cubic strontium vanadium oxide SrVO3 (No. 221) (keeping the SrMoO3 lattice) was studied in GGA-PBE, where its magnetic moment equals 0.12 μB/atom.
Within GGA-PBEsol, orthorhombic intermetallic MnCoPdNi (No. 25) ((100) biaxial strain, ε = +2.25%) is found to have a magnetic moment of 1.57 μB/atom.
Within r²SCAN, rhombohedral LiAgSbNi3O8 (No. 160) is found to have a magnetic moment of 0.21 μB/atom.
Within revTPSS, rhombohedral titanium bismuth iron oxide TiBiFe2O6 (No. 146) ((0001) biaxial strain, ε = +4.5%) is found to have a magnetic moment of 0.01 μB/atom.
Within PBE+U, trigonal barium vanadium oxide Ba5V5O14 (No. 164) is found to have a magnetic moment of 0.21 μB/atom.
Within r²SCAN, rhombohedral intermetallic CoCu (No. 166) is found to have a magnetic moment of 0.88 μB/atom.
Within r²SCAN, Co3Pt2Cu3Al8 (Pmm2) is found to have a magnetic moment of 0.13 μB/atom.
Within LAK, rhombohedral chromium rhenium silicide Cr3ReSi4 (No. 146) (remark: doubtful) is found to have a magnetic moment of 0.67 μB/atom.
Within revPBE, triclinic lithium copper tungsten oxide Li2CuW2O8 (No. 2) (uniaxially strained by -3% along [100]) is found to have a magnetic moment of 0.08 μB/atom.
Within LDA (VWN), FePtNi6 (Pmm2) (-1.5% biaxial strain in the (001) plane) is found to have a magnetic moment of 0.85 μB/atom.
tetragonal lithium hafnium cobalt phosphide Li2HfCoP2 (No. 115) was studied in AM05, where its magnetic moment equals 0.08 μB/atom.
A two-dimensional structure of NiO (nickel oxide) (in-plane εxx = εyy = -1.5%) was studied in DFT-LDA, where its magnetic moment equals 0.00 μB/atom.
rhombohedral BiFeO3 (bismuth ferrite) (No. 160) was studied in HSE, where its magnetic moment equals 0.00 μB/atom. In experiments on BiFeO3 (perovskite), the saturation moment per atom is 0.01 μB (in a saturating field, 5 K, weak ferromagnetism of canted antiferromagnet, epitaxial film, SQUID magnetometry).
Within PBE+U, orthorhombic Fe2Sb3O7 (No. 36) is found to have a magnetic moment of 0.00 μB/atom.
ScVBr6 (P-31m) (-1% uniaxial strain along [1-100]) was studied in optB88-vdW, where its magnetic moment equals 0.25 μB/atom.
Within r²SCAN, La3Mn5ZrO14 (P321) is found to have a magnetic moment of 0.87 μB/atom.
orthorhombic chromium niobium selenide CrNbSe4 (No. 65) was studied in GGA-PBEsol, where its magnetic moment equals 0.44 μB/atom.
Within PW91, trigonal intermetallic CoPdPt (No. 156) is found to have a magnetic moment of 0.87 μB/atom.
Within PBEsol+U, Ni2GeO4 (Fd-3m) (spins alternating (001) planes) is found to have a magnetic moment of 0.00 μB/atom.
Within GGA-PBE, hexagonal intermetallic VSn2 (No. 181) is found to have a magnetic moment of 0.18 μB/atom.
Within LDA (VWN), O3-NaCrO2 (R-3m) is found to have a magnetic moment of 0.75 μB/atom.
rhombohedral bismuth aluminum iron oxide Bi2AlFeO6 (No. 146) (uniaxially strained by -1.5% along [0001]) was studied in WC (remark: not the ground state), where its magnetic moment equals 0.50 μB/atom.
Within GGA-PBEsol, orthorhombic intermetallic Ag3CuCo2Sn2 (No. 38) (+3% uniaxial deformation along [100], cell otherwise fixed) is found to have a magnetic moment of 0.32 μB/atom.
zinc-blende manganese telluride (under 3 GPa pressure) was studied in GGA-PBEsol, where its magnetic moment equals 2.28 μB/atom.